Simulation summary

When the (11-20) surface of Al5P2As3 in R3m (6.0 Å film) is calculated with SevenNet-0 (machine-learned potential), the surface formation energy is 0.68 J m⁻².
We ran DFT (PBEsol) on the (100) surface plane of GeSi2C2Sn in #44 (slab thickness = 6.2 Å) and found that its surface formation energy is 1.68 J m⁻².
When the (0001) surface of Al2O3 in P3121 (11.0 Å film) is calculated with DFT (PBEsol), the surface formation energy is 1.48 J m⁻². In experiments on Al2O3 (phase not stated), the mean surface energy is 0.905 J/m² (polycrystal).
When the (111) surface plane of CoAl3 in #221 (slab thickness = 6.5 Å) is calculated with MEAM (force field), the surface formation energy is 1.15 J m⁻².
When the (110) surface plane of gallium monophosphide (slab thickness = 9.6 Å) is calculated with DFT (PBE), the surface formation energy is 0.75 J m⁻². Measurements on it find a surface energy of 0.94 J/m² ((110) face, fracture energy, fracture experiments).
We ran PET-OMat-S (machine-learned potential) on the (100) surface plane of AgCuAs2S2 in #31 (slab thickness = 5.8 Å) and found that its surface formation energy is 0.26 J m⁻².
We ran MACE-MPA-0 (machine-learned potential) on the (110) surface plane of MnCoAlSi in #216 (slab thickness = 4.0 Å) and found that its surface formation energy is 1.44 J m⁻².
When the (010) surface plane of HfSnO4 in #65 (slab thickness = 13.6 Å) is calculated with DFT (LDA) (remark: doubtful: it includes the strain energy of another functional's geometry), the surface formation energy is 1.44 J m⁻².
When the (100) surface of TiO2(B) in C2/m (17.6 Å film) is calculated with SevenNet-0 (machine-learned potential), the surface formation energy is 0.73 J m⁻². Experiment gives TiO2 (rutile, P42/mnm) a mean surface energy of 2.2 J/m² (anhydrous surface).
We ran SevenNet-l3i5 (machine-learned potential) on the (110) surface plane of zinc blende cadmium(II) selenide (slab thickness = 11.0 Å) and found that its surface formation energy is 0.28 J m⁻².
We ran PET-MAD-S 1.6 (machine-learned potential) on the (11-20) surface plane of AlGaN2 in #156 (slab thickness = 4.8 Å) and found that its surface formation energy is 2.24 J m⁻².
When the (010) surface plane of Y2Al3SnSi in #8 (slab thickness = 4.1 Å) is calculated with DFT (PBEsol), the surface formation energy is 1.25 J m⁻².
We ran DFT (LDA) on the (0001) surface of alpha-quartz GeO2 in P3221 (5.6 Å film) and found that its surface formation energy is 1.98 J m⁻².
We ran DFT (PBE) on the (010) surface plane of titanium monosilicide in #65 (slab thickness = 10.3 Å) (remark: doubtful: it includes the strain energy of another functional's geometry) and found that its surface formation energy is 1.12 J m⁻².
When the (110) surface plane of zircon-type thorium orthogermanate (slab thickness = 12.8 Å) is calculated with MACE-MPA-0 (machine-learned potential), the surface formation energy is 0.98 J m⁻².
When the (101) surface of CoNiSi4 in P4/mmm (12.3 Å film) is calculated with DFT (PBEsol), the surface formation energy is 1.55 J m⁻².
When the (001) surface plane of rutile vanadium(IV) oxide (slab thickness = 7.1 Å) is calculated with optB86b-vdW+U (remark: doubtful: it includes the strain energy of another functional's geometry), the surface formation energy is 1.57 J m⁻².
We ran DFT (PBEsol) on the (110) surface plane of OsRuB4 in #25 (slab thickness = 12.2 Å) and found that its surface formation energy is 2.35 J m⁻².
We ran DFT (r2SCAN) on the (10-10) surface plane of C14 Laves phase HfCr2 (slab thickness = 13.0 Å) and found that its surface formation energy is 2.84 J m⁻².
We ran MACE-MPA-0+D3(BJ) (machine-learned potential) on the (010) surface of diaspore (HAlO2) in Pnma (4.3 Å film) and found that its surface formation energy is 1.79 J m⁻². Experimentally, HAlO2 (boehmite, Cmcm) has a mean surface energy of 0.5 J/m².
We ran DFT (PBEsol) on the (101) surface plane of dizirconium silicide in #140 (slab thickness = 8.2 Å) and found that its surface formation energy is 2.20 J m⁻².
We ran MACE-MPA-0 (machine-learned potential) on the (11-20) surface plane of InGa4P5 in #160 (slab thickness = 7.8 Å) and found that its surface formation energy is 0.63 J m⁻².
When the (101) surface plane of Ta2Co in #140 (slab thickness = 7.7 Å) is calculated with PET-OMat-S (machine-learned potential), the surface formation energy is 2.61 J m⁻².
When the (100) surface plane of TiAu3 in #139 (slab thickness = 6.4 Å) is calculated with DFT (PBEsol) (remark: doubtful: it includes the strain energy of another functional's geometry), the surface formation energy is 1.77 J m⁻².